Si4O5N2/Si(001) interface, O atom (bonded to 2 Si at 1.62 to 1.63 Å with an angle of 122°; 5.1 Å from the defect's centre; 4.5 Å into the amorphous Si4O5N2 from the other interface) at an O vacancy with added 2 F (charge 0; 1.5 Å into the amorphous Si4O5N2 from the interface) in a stack by PBEsol ΔSCF on HSE06 geometries (remark: atoms' shifts narrowly missed their lab check; one small model of the interface) -> core-level O 1s binding-energy shift (relative to the same atom without the defect) -0.18 eV, initial-state part of the O 1s shift (relative to the same atom without the defect) -0.19 eV, final-state (screening) part of the O 1s shift (relative to the same atom without the defect) 0.01 eV